Calculations on CuF6KNa2 (P2_1/c) with r2SCAN meta-GGA yield an avg. Bader vol. (K) of 19.5 Å³, an avg. Bader vol. (Na) of 8.6 Å³, an avg. Bader vol. (Cu) of 7.0 Å³ and an avg. Bader vol. (F) of 15.4 Å³. With r2SCAN meta-GGA, we obtain for As4Ca3Pt4 (Pmmm) an avg. Bader vol. (Ca) of 13.4 Å³, an avg. Bader vol. (Pt) of 23.9 Å³ and an avg. Bader vol. (As) of 21.1 Å³. Calculations on ClO4Sb2Yb (P4/mmm) with r2SCAN meta-GGA yield an avg. Bader vol. (Yb) of 11.7 Å³, an avg. Bader vol. (Sb) of 17.5 Å³, an avg. Bader vol. (O) of 12.6 Å³ and an avg. Bader vol. (Cl) of 26.1 Å³. Calculations on Al2Ni9Sc (P4/mmm) with r2SCAN meta-GGA yield an avg. Bader vol. (Sc) of 9.1 Å³, an avg. Bader vol. (Ni) of 13.1 Å³ and an avg. Bader vol. (Al) of 5.1 Å³.